1. bilayer MoSi<sub>2</sub>N<sub>4</sub> in the parallel AbBcBbA BcCaCcB configuration, under 2 GPa of vertical compressive stress, atomic planes lettered upward, capitals mark anions: LDA (remark: not checked against measurements) spacing of the atomic planes bounding the van der Waals gap 2.801 Å, electrostatic potential step Δφ across the slab (vacuum above minus below) 213.9 mV, interlayer shear mode of rigid layers 22.3 cm^-1, ω<sub>LBM</sub> (rigid layers) 40.7 cm^-1, V<sub>top</sub> − V<sub>bottom</sub> (mean electrostatic potential at each layer's atoms) 208.6 mV
2. R-type (parallel) bilayer GaS with the stacking sequence AbbA BccB, under 1 GPa of vertical compressive stress, atomic planes lettered upward, capitals mark anions: LDA (remark: not checked against measurements) spacing of the atomic planes bounding the van der Waals gap 2.858 Å, electrostatic potential step Δφ across the slab (vacuum above minus below) -32.5 mV, interlayer shear mode of rigid layers 21.5 cm^-1, ω<sub>LBM</sub> (rigid layers) 38.5 cm^-1, V<sub>top</sub> − V<sub>bottom</sub> (mean electrostatic potential at each layer's atoms) -33.5 mV